Task: estimate the GGA-PBE result for ordered Mg0.5Zn0.5O (Pmc2_1).
Answer: a-axis length 3.305 Å, lattice constant b 5.677 Å, c-axis lattice parameter 5.233 Å, ρ 4.116 g/cm³, average nearest-neighbour interatomic distance 1.988 Å and mean Mg–neighbor distance (4 nearest neighbors) 1.987 Å

Task: estimate the GGA-PBE result for the rutile VO2 (001) surface (P4_2/mnm) (5.6 Å thick film).
Answer: near-Fermi-level density of states (DOS, window half-width ≈ 0.2 eV) 0.473 states/eV per atom, degree of spin polarisation around EF 97.18 % and maximum spin magnetic moment on a single atom 1.103 μ_B

Task: estimate the HSE06@PBE result for an atomically thin sheet of SiS2 (P4_2/nmc) (N = 3 layers).
Answer: calculated minimum direct band gap 3.090 eV

Task: estimate the DFT-LDA result for ordered Cd0.5Zn0.5Te (P3m1).
Answer: calculated minimum direct band gap 0.622 eV